1. AlB2-type titanium diboride, at 600 K: r2SCAN median MFP of heat-carrying phonons 140 nm, median velocity of the phonons responsible for heat conduction 6.9 km s⁻¹, τ_median of heat-conducting phonons 17 ps
2. PbFCl-type neodymium oxide chloride, at 600 K: r2SCAN median MFP of heat-carrying phonons 4.4 nm, median velocity of the phonons responsible for heat conduction 2.6 km s⁻¹, τ_median of heat-conducting phonons 2.1 ps
3. hexagonal Mo2Se3S (P-6m2), at 300 K: r²SCAN+rVV10 median MFP of heat-carrying phonons 140 nm, median velocity of the phonons responsible for heat conduction 3.1 km s⁻¹, τ_median of heat-conducting phonons 36 ps
4. Li2CaGeO4 (I-42m), at 300 K: r2SCAN median MFP of heat-carrying phonons 20 nm, median velocity of the phonons responsible for heat conduction 3.6 km s⁻¹, τ_median of heat-conducting phonons 5.1 ps
5. trigonal AlGeP (P3m1), at 600 K: r2SCAN median MFP of heat-carrying phonons 67 nm, median velocity of the phonons responsible for heat conduction 3.3 km s⁻¹, τ_median of heat-conducting phonons 21 ps
6. triclinic CsSnS3 (P-1), at 300 K: r²SCAN+rVV10 median MFP of heat-carrying phonons 18 nm, median velocity of the phonons responsible for heat conduction 1.8 km s⁻¹, τ_median of heat-conducting phonons 9.5 ps
7. trigonal Ba3MnHf2O9 (P-3m1), at 600 K: r²SCAN+U median MFP of heat-carrying phonons 26 nm, median velocity of the phonons responsible for heat conduction 2.9 km s⁻¹, τ_median of heat-conducting phonons 7.5 ps
8. orthorhombic SiAs2 (Pbam), at 600 K: r²SCAN+rVV10 median MFP of heat-carrying phonons 39 nm, median velocity of the phonons responsible for heat conduction 2.1 km s⁻¹, τ_median of heat-conducting phonons 16 ps